LDA gives PbFCl-type zirconium oxide sulfide ((001)-plane biaxial strain: +2%, cell clamped out of plane) a strain energy per atom of 14.27 meV/atom and an avg. in-plane stress (+ = tension) of 8.252 GPa.

PBE predicts that BaSrF4 (P4/mmm) ((100)-plane biaxial strain: +2%, cell clamped out of plane) has a frequency of the lowest Γ-point optical mode (negative values denote imaginary frequencies) of 90.87 cm-1, a mean electronic dielectric constant ε∞ of 2.250 and a n_avg (long-wavelength limit, mean over directions) of 1.500.

PBE predicts that YTi2Pb2Sb (P4mm) (at 2 GPa) has a cell volume per atom of 25.5 Å3/atom.

non-SCC DFTB (tight binding) gives w-BN (P63mc) (+0.75% biaxial strain in the (0001) plane) a me* of 0.71 m₀.

PBE gives Pb2TeS (R-3m) a ρ_calc of 7.685 g/cc, a ⟨dNN⟩ of 3.092 angstrom, an a-axis lattice constant of 4.441 angstrom, a length of lattice vector c of 21.78 angstrom and an average nearest-neighbor distance at the 6-coordinate Pb site of 3.145 angstrom.

r2SCAN+D3(BJ) predicts that gamma-trisilicon tetranitride ((110)-plane biaxial strain: +1.6%, cell clamped out of plane) has a me* of 0.38 m₀. In experiments on Si3N4 (amorphous), the electron mass is 0.5 m_e (film, approximate value).

PBEsol predicts that VAs2 (vanadium diarsenide) (P6_222) (keeping the VSi2 lattice) has a ⟨dNN⟩ of 2.477 angstrom and an average nearest-neighbor distance at the 10-coordinate As site of 2.558 angstrom.

r2SCAN gives Co2Pd (I4/mmm) a net magnetization of 1.38 μB per atom.